MnP-type GePt, (1 1 0) face, t_film = 7.8 Å | HSE06 | density of states within about 0.2 eV of the Fermi level: 0.305 states/eV per atom
tetragonal CaGePRh2 (space group I4mm), (1 0 0) face, t_film = 10.1 Å | r2SCAN+D3(BJ) | density of states within about 0.2 eV of the Fermi level: 0.498 states/eV per atom
hexagonal CuGe2La2Pd (space group P-6m2), (11-20) face, t_film = 4.3 Å | HSE06 | density of states within about 0.2 eV of the Fermi level: 0.756 states/eV per atom
rhombohedral CoNi5Pd (space group R3m), (11-20) face, t_film = 6.3 Å | PBEsol | density of states within about 0.2 eV of the Fermi level: 1.560 states/eV per atom | spin polarisation near the Fermi level: -76.16 % | largest spin moment on one atom: 1.935 μB
hexagonal IrRu5 (space group P-62m), (10-10) face, t_film = 12.1 Å | r2SCAN+SOC | density of states within about 0.2 eV of the Fermi level: 1.268 states/eV per atom
hexagonal AsCo2Te2 (space group P6_3/mmc) | r2SCAN+D3(BJ) | density of states within about 0.2 eV of the Fermi level: 0.461 states/eV per atom
rhombohedral Co2Ni2Pt (space group R-3m), (10-11) face, t_film = 8.9 Å | r2SCAN | density of states within about 0.2 eV of the Fermi level: 0.917 states/eV per atom | spin polarisation near the Fermi level: -65.13 % | largest spin moment on one atom: 2.168 μB
VSn3SSe7 (space group Cm), sheet, 2 layers | LDA | density of states within about 0.2 eV of the Fermi level: 0.293 states/eV per atom | largest spin moment on one atom: 0.000 μB
rhombohedral CuSr (space group R-3m) | PBEsol | density of states within about 0.2 eV of the Fermi level: 0.582 states/eV per atom
WRh3 (space group P63/mmc), (10-10) surface, 9.4 Å film | r2SCAN | density of states within about 0.2 eV of the Fermi level: 0.921 states/eV per atom
Ce2O2S (space group P-3m1) | PBEsol+SOC | density of states within about 0.2 eV of the Fermi level: 2.018 states/eV per atom | largest spin moment on one atom: 0.809 μB | largest orbital moment on one atom, in size: 0.667 μB
AgCu7, (100) film, about 7 Å thick | HSE06 | density of states within about 0.2 eV of the Fermi level: 0.232 states/eV per atom